Calculated properties

When Ba1 Ca1 (No. 123) is calculated with HSE, the density of states within about 0.2 eV of the Fermi energy is 1.412 states/eV per atom and the avg. Fermi velocity vF is 2.562 10⁵ m/s.
We ran GGA-PBEsol on AgAuCuZn (Pmmm) and found that its density of states within about 0.2 eV of the Fermi energy is 0.287 states/eV per atom, its avg. Fermi velocity vF is 10.20 10⁵ m/s, its VRH shear modulus G is 35.21 GPa, its VRH Young's modulus is 97.59 GPa, its Drude plasma energy ħω_p averaged over directions is 8.360 eV and its bulk resistivity × MFP, directional mean is 8.062 10⁻¹⁶ Ω m².
When Ge3 Si1 Ti1 W1 (No. 5) is calculated with LDA, the density of states within about 0.2 eV of the Fermi energy is 0.390 states/eV per atom.
We ran MS1 on C1 O1 Ta2 (No. 156) and found that its density of states within about 0.2 eV of the Fermi energy is 0.146 states/eV per atom.